Computed values

According to PET-OMAD-S (machine-learned potential), ScZn2Zr in P4/mmm has a bulk modulus of 92 GPa.
At the DFT (PBEsol) level, MgO3V in Cmcm shows a bulk modulus of 116 GPa.
According to MACE-MPA-0 (machine-learned potential), Li9SbAs2 in Immm has a bulk modulus of 40 GPa.
At the DFT (PBEsol) level, YTaN2O in Ima2 shows a bulk modulus of 225 GPa.
At the PET-OMat-S (machine-learned potential) level, AgVZr in P4/nmm shows a bulk modulus of 100 GPa.
At the PET-MAD-S 1.6 (machine-learned potential) level, Fr2I5Na3 in C2/m shows a bulk modulus of 13 GPa.
At the DFT (PBEsol) level, Pt3Te2 in R32 shows a bulk modulus of 123 GPa.
At the DFT (PBEsol) level, Ga3Al3Sb2PAs3 in Cm shows a bulk modulus of 66 GPa.
At the MACE-MPA-0 (machine-learned potential) level, Al4Fe5Ga in P4/mmm shows a bulk modulus of 132 GPa.
According to PET-OMat-S (machine-learned potential), Ca2CdMgP4Sr2 in Cm has a bulk modulus of 44 GPa.
According to r2SCAN meta-GGA, BaCa3O4 in Pm-3m has a bulk modulus of 99 GPa.
At the PET-OMAD-S (machine-learned potential) level, Cs2KRbTeSe5 in Cm shows a bulk modulus of 15 GPa.
At the DFT (PBEsol) level, AgPdSn2 in P-3m1 shows a bulk modulus of 93 GPa.
At the SevenNet-l3i5 (machine-learned potential) level, H6IrK2Na in Fm-3m shows a bulk modulus of 35 GPa.
According to DFT (PBEsol), Au2MoPd2 in P-3m1 has a bulk modulus of 199 GPa.
At the PET-OMat-S (machine-learned potential) level, AgGaHg2SSe3 in Cm shows a bulk modulus of 46 GPa.